DFT results

the monoclinic AuInSn (110) surface (C2/m, No. 12) (10.7 Å film) was studied in LDA, where its electronic density of states near the Fermi level (within about 0.2 eV) equals 0.470 states/eV per atom.